Simulation summary

When unstrained Nb2C (hcp, P63/mmc) is measured, the resistivity is 65 μΩ cm (298 K). When Nb2C (P-31m) (on the lattice of W2C) is calculated with r2SCAN meta-GGA, the room-temperature resistivity is 27.2 μΩ cm.
We ran r2SCAN meta-GGA on B4 Ta1 Zr1 (P6/mmm) (2 + 2 superlattice) and found that its ab-plane electron-phonon resistivity at room temperature is 8.018 μΩ cm, its phonon contribution to the c-axis resistivity at room temperature is 18.05 μΩ cm, its EPC constant λ is 0.345 and its electron mean free path at room temperature is 14.08 nm.
When Zr2N2O (I4/mmm) is calculated with HSE06 hybrid DFT, the computed energy band gap is 2.70 eV.
We ran DFT-LDA on La2Zn3Al (Cm) and found that its average volume per atom is 21.0 Å3/atom.
We ran SCAN on Al1 B2 Ga2 N5 (Imm2) (remark: doubtful: it includes the strain energy of another functional's geometry) and found that its formation enthalpy is -0.88 eV per atom.
As measured, Ti3Al (P63/mmc) has a formation enthalpy of -23.5 kcal/mol (298 K). When Ti3Al (P63/mmc) is calculated with RPA@r2SCAN, the formation enthalpy is -0.28 eV per atom.
We ran TM on Al3NP2 (C222) (remark: doubtful: it includes the strain energy of another functional's geometry) and found that its formation enthalpy is -0.64 eV per atom.
When Cd1 O6 Sn3 Zn2 (P3m1) is calculated with AM05+U, the near-Fermi-level density of states (DOS, window half-width ≈ 0.4 eV) is 0.177 states/eV per atom.